First-principles data

Q: What does SevenNet-0 (machine-learned potential) give for InAu3Sn3 [R-3]?
A: The GH is 3.04 GPa, the VRH-averaged elastic modulus E is 8.95 GPa, the elastic stiffness c11 is 61.09 GPa, the elastic stiffness c12 is 49.41 GPa, the elastic stiffness c13 is 45.60 GPa and the elastic stiffness c33 is 55.08 GPa.

Q: What does MACE-MPA-0 (machine-learned potential) give for Sr2CaCr3Ni3P6 [F222]?
A: The GH is 30.14 GPa, the VRH-averaged elastic modulus E is 78.52 GPa, the highest Gamma-point phonon wavenumber of the calculated cell is 299.2 1/cm, the mixing enthalpy with respect to I-4m2 SrCrNiP2 and I-4m2 CaCrNiP2 is 8.766 meV/atom, the Hill-averaged Poisson ratio is 0.303 and the polycrystalline longitudinal sound velocity is 4.749 km s⁻¹.

Task: estimate the MACE-MPA-0 (machine-learned potential) result for tetragonal Mg5Sc3 [I4/mmm, no. 139].
Answer: GH 26.02 GPa, VRH-averaged elastic modulus E 66.09 GPa, elastic stiffness c11 95.44 GPa, elastic stiffness c12 9.05 GPa, elastic stiffness c13 41.38 GPa and elastic stiffness c33 57.03 GPa

Q: What does PET-OMat-S (machine-learned potential) give for trigonal Ru2Co3Ni5 [P3m1, no. 156]?
A: The GH is 93.40 GPa, the VRH-averaged elastic modulus E is 244.4 GPa, the elastic stiffness c11 is 357.0 GPa, the elastic stiffness c12 is 163.6 GPa, the elastic stiffness c13 is 128.2 GPa and the elastic stiffness c33 is 361.7 GPa.

Task: estimate the PET-OMat-S (machine-learned potential) result for triclinic In3GaAl2N3AsP2 [P1, no. 1].
Answer: GH 36.45 GPa, VRH-averaged elastic modulus E 95.65 GPa, highest Gamma-point phonon wavenumber of the calculated cell 490.8 1/cm, mixing enthalpy with respect to R3 Ga4Al2N3AsP2 and R3 In4Al2N3AsP2 -18.43 meV/atom, Hill-averaged Poisson ratio 0.312 and Vickers hardness (empirical model) 5.504 GPa

Task: estimate the MACE-MPA-0 (machine-learned potential) result for tetragonal In5PAs4 [I4/mmm, no. 139].
Answer: GH 27.90 GPa, VRH-averaged elastic modulus E 73.33 GPa, elastic stiffness c11 103.3 GPa, elastic stiffness c12 61.51 GPa, elastic stiffness c13 35.94 GPa and elastic stiffness c33 119.2 GPa

Q: What does hybrid DFT (HSE06) give for cubic Zr4Au4Al3Ga [P-43m, no. 215]?
A: The GH is 61.63 GPa, the VRH-averaged elastic modulus E is 159.4 GPa, the mixing enthalpy with respect to F-43m ZrAuGa and F-43m ZrAuAl is -0.233 meV/atom, the Hill-averaged Poisson ratio is 0.293, the polycrystalline longitudinal sound velocity is 4.904 km s⁻¹ and the transverse elastic wave velocity in the polycrystal is 2.652 km s⁻¹.

Q: What does PET-OMAD-S (machine-learned potential) give for cubic Ti4Rh4AsP3 [P-43m, no. 215]?
A: The GH is 62.28 GPa, the VRH-averaged elastic modulus E is 166.5 GPa, the highest Gamma-point phonon wavenumber of the calculated cell is 350.5 1/cm, the mixing enthalpy with respect to F-43m TiRhAs and F-43m TiRhP is 2.898 meV/atom, the Hill-averaged Poisson ratio is 0.337 and the polycrystalline longitudinal sound velocity is 6.096 km s⁻¹.